DFT results

- aqueous-phase H2SO4 attack cleaving the B–O linkage of a B(OH)2-OSi(OH)3 cluster representing borosilicate glass, 3 further explicit waters, etchant at 1 mol/L, its parts already together, associative path: ωB97M-V/SMD//B3LYP-D4 (remark: this method missed its lab check; the change with temperature is unreliable) Gibbs energy of activation at 80 °C taken as the largest increase from the reactants or any preceding minimum 72.3 kJ mol⁻¹, log10 of the Eyring rate constant per bond (s⁻¹) at 80 °C and 1 M preassociated etchant 2.2, Gibbs energy of activation at 160 °C taken as the largest increase from the reactants or any preceding minimum 90.5 kJ mol⁻¹, log10 of the Eyring rate constant per bond (s⁻¹) at 160 °C and 1 M preassociated etchant 2.0
- lone Ga atom on a substrate-free pristine InSe single layer: RPBE on r2SCAN+rVV10 geometries (remark: the same calculation in r2SCAN+rVV10 missed its lab check; may not be converged) −ΔE_ads at the most stable site, relative to the free atom 0.78 eV, saddle-point energy for passing through, measured from the free-atom limit 0.71 eV